Simulation summary

formula, system, theory, remark, result
gas-phase dissociative ionization e⁻ + 2-C5F8 → CF3CFCCCF3 + F⁺ + 2 e⁻, parent molecule: octafluoro-2-pentyne, B2GP-PLYP-D3(BJ)//ωB97X-D3(BJ), this method's mean absolute error is over its lab check's limit, thermochemical threshold energy at 0 K 21.75 eV
gas-phase reaction Cu(P(CH3)3)(acac) → Cu(P(CH3)3) + acac, acac: acetylacetonate, optB88-vdW//PBE0-D3(BJ), not checked against measurements, reaction enthalpy at 298 K 406.1 kJ/mol
amorphous InGaZnO4, "O atom (bonded to 4 In; 2.89 Å from the defect) at an O vacancy holding one H (charge +1; as H on metal; the missing O was bonded to 1 In, 1 Ga and 1 Zn; nearest metals In at 1.9 Å, Ga at 2.3 Å, Zn at 2.4 Å, In at 2.8 Å and In at 3.4 Å)", HSE06 on r2SCAN geometries, such values missed their lab check; a learned potential made the glass, quadrupole coupling C_Q of ¹⁷O 3.71 MHz
reaction Mo(N(CH3)2)4* + H* → Mo(N(CH3)2)3* + HN(CH3)2* on Mo(110) precovered with 4.6 H per nm², slab area 1.75 × 10⁻¹⁴ cm² per cell, optB88-vdW//rev-vdW-DF2, the same calculation in rev-vdW-DF2 missed its lab check on clean surfaces' barriers, activation barrier from the separately adsorbed reactants 1.29 eV
the aqueous oxidation of the Si-H bond of Si(OSiH3)(SiH3)(OH)-H (a cluster model of silicon with oxygen) by H2O2, "3 further explicit waters, etchant at 1 mol/L, multistep oxidation", r2SCAN-D4/SMD//B3LYP-D4, this method missed its lab check, "Gibbs energy of the reactant complex relative to the separated reactants (25 °C) 21.2 kJ/mol; Gibbs energy of the intermediate relative to the separated reactants (adduct, 25 °C) 47.7 kJ/mol; Gibbs energy of the second transition state relative to the separated reactants (H-O forms, Si-H breaks, O-O breaks and H transfer, 25 °C) 54.6 kJ/mol; Gibbs energy of the product complex relative to the separated reactants (25 °C) -438.3 kJ/mol"
amorphous In-Ga-Zn-O (In:Ga:Zn = 1:1:4), "Zn atom (with a share of the trapped electrons; neighbours O at 1.89, 2.02 and 2.06 Å; nearest metal Ga at 2.35 Å; 2.35 Å from the defect) at interstitial H (charge -1; as a hydroxyl; nearest metals Zn at 2.3 Å, In at 2.6 Å, Ga at 2.7 Å, In at 2.8 Å and Ga at 2.8 Å)", DFT (r2SCAN), "not checked against measurements; a learned potential made the glass; it may ionize in a larger cell; metals trap two of the electrons, and in HSE06 such forms are almost never as stable as charge +1; without the cell's charged background, about 0.2 eV higher per unit of positive charge; with the core hole its sign may differ", initial-state Zn 1s binding-energy shift (relative to its element's mean in the defect-free film) 0.62 eV; initial-state Zn 1s binding-energy shift (relative to the same atom without the defect) 0.78 eV
"near-interfacial V_O defect with one H atom added, a-HfO2 on a-InGaZnO4", at a depth of 1.9 Å in amorphous HfO2 from interface 1, DFT (r2SCAN), "one site in one model; includes a wider rearrangement of the stack; a lower structure may be missing; the passivant doesn't stay bonded at the defect; binding against interstitial H probably comes from the glass's unlike sites, not an attraction; not checked against measurements", binding energy (positive if bound) relative to interstitial H 5.6 Å into the amorphous HfO2 (Fermi level at mid-gap of amorphous InGaZnO4) 0.86 eV
[Zn(C6H4NO2)(H2O)4]⁺(aq), "octahedral, singlet, ligand bound by 1 carboxyl O and 1 ring N; ligand, in any protonation state: picolinate", ωB97M-V/SMD//B3LYP-D4 with no outer waters, -, Wiberg bond order from Zn to the ligand's carboxyl O 0.12; Wiberg bond order from Zn to the ligand's ring N 0.15; lowest Wiberg bond order from Zn to water 0.09; highest Wiberg bond order from Zn to water 0.11
substitutional defect Hf_Mo in an unsupported 2H-MoS2 sheet one monolayer thick, -, hybrid DFT (HSE06), not checked against measurements, formation energy when neutral (from hcp Hf and bcc Mo) -0.07 eV
OH-covered wurtzite CoO(0001) (5.7 bridging OH/nm²) as a model for the native oxide on Co, "full inhibitor layer of pyridine (bound by pyridine → pyridine*), surface cell area 1.40 nm², 2.8 molecules nm⁻²", optB88-vdW//r2SCAN+rVV10, r2SCAN+rVV10 missed its lab check on layers' densities and losses; this layer may not form; this method nearly closes the oxide's gap, mean reaction energy per molecule -1.30 eV
dissociation of adsorbed CH2CNH into adsorbed CHCNH and H on Rh(111), -, r2SCAN+rVV10//rev-vdW-DF2, the same calculation in rev-vdW-DF2 missed its lab check; the slab's lower magnetic state isn't used, activation barrier from the adsorbed reactant 0.72 eV; energy of the transition state relative to the gas-phase reactant -1.98 eV
reaction Ir(EtCp)(chd)(g) + 3/2 HCHO(g) → Ir(s) + C6H6(g) + 7/2 C2H4(g) + 3/2 CO(g), "chd: 1,3-cyclohexadiene", ωB97M(2) with measured sublimation enthalpies, the same calculation in ωB97M-V missed its lab check, reaction enthalpy at 298 K 1.60 eV
aqueous [TaO(OH)4(H2O)]⁻, "distorted octahedral, singlet", B3LYP-D4/C-PCM with no outer waters, -, bond length from Ta to oxo 1.787 Å; shortest bond length from Ta to hydroxide 1.994 Å; longest bond length from Ta to hydroxide 2.035 Å; bond length from Ta to water 2.523 Å
product complex of the gas-phase protolysis Rh(Me-amd)(CO)2 + HCOOH → Rh(HCOO)(CO)2 + HMe-amd, "singlet; HMe-amd: N,N'-dimethylacetamidine, Me-amd: N,N'-dimethylacetamidinate", ωB97X-D3(BJ), -, Rh-N distance (bond that the reaction breaks) 2.09 Å; Rh-N Mayer bond order (bond that the reaction breaks) 0.38; H-O distance (bond that the reaction breaks) 1.87 Å; H-O Mayer bond order (bond that the reaction breaks) 0.09; Rh-O distance (bond that the reaction forms) 2.07 Å; Rh-O Mayer bond order (bond that the reaction forms) 0.50
wurtzite GaN with 12.5% Zn and 4.17% W on the cation sublattice, "stress-free, Ga40Zn6W2N48 SQS supercell, one configuration", DFT (r2SCAN), not checked against measurements, static permittivity perpendicular to c (at fixed strain) 10.87; static permittivity along c (at fixed strain) 12.74
wurtzite AlN with 50% Sc on the cation sublattice, "(0001)-oriented film at +1% biaxial strain, single Al24Sc24N48 special quasirandom structure, monodomain", r2SCAN+rVV10, not checked against measurements, "piezoelectric constant e33 4.46 C/m²; piezoelectric constant e31 -0.97 C/m²; piezoelectric constant e15 -0.07 C/m²; piezoelectric constant e31,f of a clamped film -6.23 C/m²"
wurtzite AlN with 33.3% Cr on the cation sublattice, "fully relaxed, one Al32Cr16N48 SQS, lowest unconstrained polarization switching pathway found for 48 f.u.", r2SCAN+rVV10, the saddle is unconfirmed; an electronic state is unsure, volume per cation site (at the transition state) 21.50 Å³; c/a ratio (at the transition state) 1.508
isolated neutral Cu–Br atom pair, "zero of energy at infinitely separated atoms, lowest electronic state obtained", scalar-relativistic PBE0, not checked against measurements, interaction energy (0.25 Å apart) 10326.1 eV; interaction energy (0.3 Å apart) 6811.5 eV; interaction energy (0.35 Å apart) 4491.9 eV; interaction energy (0.4 Å apart) 3087.2 eV; interaction energy (0.45 Å apart) 2212.4 eV; interaction energy (0.5 Å apart) 1616.4 eV
a-In-Ga-O (cation ratio In:Ga = 3:1), "In atom (with a share of the trapped electrons; neighbours O at 2.07, 2.14 and 2.15 Å; nearest metal In at 2.87 Å; 1.81 Å from the defect) at an O vacancy (charge 0; the missing O was bonded to 4 In; nearest metals In at 1.8 Å, In at 2.2 Å, In at 2.3 Å, In at 2.4 Å and Ga at 3.6 Å)", DFT (r2SCAN), a learned potential made the glass, gain of s electrons in the atom's sphere (relative to the same atom without the defect) 0.12
the gas-phase dissociation TiCl2(OEt) → TiCl2 + OEt, -, CCSD(T)//ωB97X-D3(BJ), not checked against measurements; a structure keeps a stray imaginary mode, bond dissociation energy at 0 K 4.80 eV
hydroxylated (0001) surface of α-Al2O3 at a bridging OH coverage of 15.3 nm⁻², "band of the O-H stretch of hydrogen-bonded OH bonded to two Al and Mo (the lower in wavenumber of 2 such; one mode per cell) at the reacting site after the step O-H* + MoOCl4 → O-MoOCl3* + HCl, computational cell 1.4 nm² in area", DFT-PBEsol, the product may have lower forms, mean length of the stretching bonds 1.000 Å
monolayer WS2 sandwiched between two MoS2 monolayers in AbA BcB CaC registry (lettered from the bottom), "stacking listed bottom to top, anions in uppercase, layers strained to a common in-plane lattice constant", HSE06 on r2SCAN+rVV10 geometries, not checked against measurements, valence band maximum relative to the vacuum above (at Γ) -5.742 eV; share of the valence band maximum on layer 1 from the bottom 14 %; share of the valence band maximum on layer 2 from the bottom 66 %; share of the valence band maximum on layer 3 from the bottom 20 %; conduction band minimum relative to the vacuum above (at K) -4.320 eV; share of the conduction band minimum on layer 1 from the bottom 100 %
amorphous In2O3, "O atom (bonded to 4 In; 2.94 Å from the defect) at interstitial H (charge -1; as H on metal; nearest metals In at 1.8 Å, In at 1.9 Å, In at 3.2 Å, In at 3.3 Å and In at 3.4 Å)", DFT (r2SCAN), "not checked against measurements; a learned potential made the glass; usually not the lowest form at this charge; includes a lasting rearrangement of the glass; without the cell's charged background, about 0.2 eV higher per unit of positive charge; with the core hole its sign may differ", initial-state O 1s binding-energy shift (relative to its element's mean in the defect-free film) -0.01 eV; initial-state O 1s binding-energy shift (relative to the same atom without the defect) -0.50 eV
isolated neutral Al–Nb atom pair, "zero of energy at infinitely separated atoms, lowest electronic state obtained", scalar-relativistic CCSD(T), "not checked against measurements; less sure, as one determinant describes the pair poorly", interaction energy (0.6 Å apart) 591.1 eV; interaction energy (0.7 Å apart) 358.0 eV; interaction energy (1.5 Å apart) 12.18 eV; interaction energy (1.8 Å apart) 2.441 eV
amorphous In-Ga-Zn-O (In:Ga:Zn = 1:1:2), "O vacancy (charge +1; the missing O was bonded to 1 In, 1 Ga and 2 Zn; nearest metals In at 1.8 Å, Zn at 2.4 Å, Zn at 2.4 Å, Ga at 2.7 Å and Zn at 3.4 Å)", LAK on r2SCAN geometries, not checked against measurements; a learned potential made the glass; this form is never the stable one in HSE06, "standard deviation of the whole ESR pattern from In, Ga and H hyperfine splittings 483.5 mT; standard deviation of the whole ESR pattern from In, Ga and H hyperfine splittings (without the nucleus that adds most) 3.0 mT; participation ratio of the spin (as a share of a cell of about 160 atoms) 0.035"
β-Si3N4(0001) with 6.0 OH/nm² and 6.0 NH/nm², "reaction O-H* + butanal → O-(butanal·H)*, 1.50 nm² of surface per supercell", ωB97M-V//r2SCAN+rVV10 with a CCSD(T) cluster correction, not checked against measurements; the slab has a lower form, reaction energy (from the separated reactants to the adsorbed products) -0.88 eV
perovskite SrTiO3 supercell of 4 formula units with 2 Ti replaced by Y and 1 O removed, "most stable of the arrangements considered, mechanically free, symmetry Pm", DD-PBE0 on r2SCAN+rVV10 geometries, not checked against measurements, theoretical band gap 4.7 eV
one V atom on free-standing monolayer h-BN with a six-atom hole (one ring), where it lands, r2SCAN+rVV10, this method missed its lab check, distance from the sheet's mid-plane 0.06 Å
O interstitial in an amorphous In-Ga mixed oxide (In:Ga = 1:2 by moles of metal), "site that forms a peroxide in charge state 0, with one O bonded to Ga at 2.00 Å and In at 2.27 Å and the other to Ga at 1.91 and 2.02 Å", DFT (r2SCAN), "a learned potential made the glass; not checked against measurements, and a related check on crystals missed; one site in one model", transition level above valence band (0/-2) 0.89 eV
gaseous GeBr3I⁺, "doublet, cation of: tribromoiodogermane", ωB97X-D3(BJ), -, Hirshfeld charge on the Ge atom 0.36 e; least positive Hirshfeld charge on one Br atom 0.07 e; most positive Hirshfeld charge on one Br atom 0.13 e; Hirshfeld charge on the I atom 0.38 e; Hirshfeld spin population on the Ge atom 0.01; lowest Hirshfeld spin population on one Br atom 0.00
the reaction CH3CHC* → CH2CHC* + H* on hexagonal MoSi2(10-11), -, non-spin-polarized r2SCAN+rVV10//rev-vdW-DF2, the same calculation in rev-vdW-DF2 missed its lab check; these minima needn't be the lowest, forward barrier from the local minimum just before the transition state 1.442 eV; reverse barrier from the local minimum just after the transition state 0.802 eV
"the aqueous conversion of [Ni(C3H6NO3)(H2O)4]⁺ (octahedral, triplet, ligand bound by 1 amine N and 1 carboxyl O, protonated at alcohol O) to [Ni(C3H6NO3)(H2O)3]⁺ (octahedral, triplet, ligand bound by 1 alcohol OH, 1 amine N and 1 carboxyl O, protonated at coordinated alcohol O)", "balanced by liquid water; ligand, in any protonation state: L-serinate", ωB97M-V/SMD//B3LYP-D4 with 12 explicit outer waters and a learned potential's vibrations, not checked against measurements; unsure by about 10 kJ/mol, standard Gibbs energy change at 25 °C 13.0 kJ/mol